titanium molybdenum carbide Ti3MoC4 in No. 166 by r2SCAN meta-GGA → elastic tensor component C11 567 GPa, elastic tensor component C12 137 GPa, elastic tensor component C13 157 GPa, elastic tensor component C33 544 GPa, elastic tensor component C44 212 GPa, elastic tensor component C14 -18.2 GPa
PuAmO3 in Pnma by r2SCAN meta-GGA → energy above the convex hull 42 meV per atom, atomization energy per atom 6.09 eV atom⁻¹, calculated density 11.46 g/cm³, formation energy with SOC -3.296 eV atom⁻¹
V4GeC2 in No. 166 by r2SCAN meta-GGA → volume magnetization μ0M 0.26 T, spin polarization ratio at the Fermi level 9 %
sodium lithium manganese oxide Na3LiMn2O6 in No. 12 by r2SCAN+U → largest on-site spin moment (sphere-integrated) 2.66 μB
BaCeCuSe2S in No. 63 by r2SCAN+rVV10 shifted to the HSE06 gap → calculated absorption onset relative to the band gap 1.04 eV, direct optical absorption onset E_onset at 10 μm⁻¹ 4.47 eV, α at 589 nm (direct transitions only) 0.00 per μm, theoretical maximum power conversion efficiency of a 0.5 μm thick solar cell from direct absorption 6.3 %
intermetallic Hf3Ni12Zn in No. 123 by r2SCAN meta-GGA → minimum Ni–Ni interatomic distance 2.48 Å, minimum nickel–zinc bond distance d_min 2.48 Å, minimum hafnium–nickel bond distance d_min 2.59 Å
La2Zn5Ga3 in Ibam by r2SCAN meta-GGA → lanthanum electric field gradient (Vzz) 6.17 ×10²¹ V/m², EFG asymmetry parameter η at the La site 0.02, abs(CQ) for La 30.7 MHz, maximum lanthanum nuclear quadrupole resonance (NQR) frequency 6.59 MHz
intermetallic Ca2Ag5Zn2 in No. 123 by r2SCAN meta-GGA → zinc electric field gradient (Vzz) -1.80 ×10²¹ V/m², EFG asymmetry parameter η at the Zn site 0.00, abs(CQ) for Zn 5.32 MHz, maximum zinc nuclear quadrupole resonance (NQR) frequency 1.60 MHz